HSE06 run on Ru3Ir [P-6m2], (11-20) surface, 4.0 Å thick film (remark: doubtful) finished: density of states within about 0.2 eV of the Fermi level = 1.028 states/eV per atom
LDA run on MnIrCoAl [F-43m], (110) surface, 10.3 Å thick film finished: density of states within about 0.2 eV of the Fermi level = 0.974 states/eV per atom, spin polarisation near the Fermi level = 34.91 %, largest spin moment on one atom = 3.058 μB
PBEsol run on LaRu2GeSi [I4mm] finished: density of states within about 0.2 eV of the Fermi level = 0.449 states/eV per atom
HSEsol run on Ni4Si [I4/m], (110) surface, 3.8 Å thick film finished: density of states within about 0.2 eV of the Fermi level = 0.532 states/eV per atom
PBEsol run on Ti2VMoC4 [R3m], (11-20) surface, 6.0 Å thick film finished: density of states within about 0.2 eV of the Fermi level = 0.519 states/eV per atom
r²SCAN run on awaruite (Ni3Fe), (311) surface, 5.3 Å thick film finished: density of states within about 0.2 eV of the Fermi level = 0.766 states/eV per atom, spin polarisation near the Fermi level = -61.76 %, largest spin moment on one atom = 3.312 μB
r²SCAN run on HfTiMoNi [F-43m], (110) surface, 4.4 Å thick film finished: density of states within about 0.2 eV of the Fermi level = 0.785 states/eV per atom
r²SCAN run on RuRh3 [I4/mmm], (100) surface, 3.8 Å thick film finished: density of states within about 0.2 eV of the Fermi level = 1.819 states/eV per atom
HSEsol run on La3Rh2In3 [C2/m] finished: density of states within about 0.2 eV of the Fermi level = 0.401 states/eV per atom
rVV10 run on VSn2S6 [R-3] finished: density of states within about 0.2 eV of the Fermi level = 0.466 states/eV per atom, shear modulus (Hill average) = 20.49 GPa, Young's modulus (Hill average) = 52.68 GPa, elastic constant C11 = 117.5 GPa, elastic constant C12 = 34.87 GPa, elastic constant C13 = 23.63 GPa
PBEsol run on Mg3RhAl3Si2 [P-62m], (10-10) surface, 5.8 Å film finished: density of states within about 0.2 eV of the Fermi level = 0.508 states/eV per atom
HSE06 run on InBi [P4/nmm], (101) surface, 10.4 Å thick film (remark: doubtful) finished: density of states within about 0.2 eV of the Fermi level = 0.196 states/eV per atom
PBEsol run on LuPtP [P-6m2], (11-20) surface, 4.1 Å thick film finished: density of states within about 0.2 eV of the Fermi level = 0.644 states/eV per atom
r2SCAN+rVV10 run on CrTiSiN [R3m], (11-20) surface, 8.7 Å thick film finished: density of states within about 0.2 eV of the Fermi level = 0.490 states/eV per atom, spin polarisation near the Fermi level = 5.94 %, largest spin moment on one atom = 2.842 μB
PBEsol run on RhNi3 [Pmmn], (100) surface, 8.2 Å film finished: density of states within about 0.2 eV of the Fermi level = 1.549 states/eV per atom, spin polarisation near the Fermi level = -59.62 %, largest spin moment on one atom = 0.872 μB
r2SCAN+D3(BJ)-ATM+SOC run on HfNbAg [P4/nmm] finished: density of states within about 0.2 eV of the Fermi level = 0.759 states/eV per atom